Computed values

Crystal & Case & Method & Remark & Log10 of the rate constant of crossing the barrier in s⁻¹ (from the adsorbed state, 25 °C) & Log10 of the rate constant of crossing the barrier in s⁻¹ (from the adsorbed state, 250 °C) \\
\hline
low-cristobalite SiO2(101) with 4.9 F per nm² & etch step (*O)2SiF2 + Cl(g) → (*O)SiClF2 + *O• (Cl• breaking the Si-O back bond, from the Si side; once the site has reacted with 1 HF), 1.63 nm² supercell & transition-state theory on rev-vdW-DF2//r²SCAN+rVV10 & r2SCAN+rVV10 missed its lab check on barriers; semilocal DFT tends to lower or remove radicals' barriers & -8.5 & 0.4 \\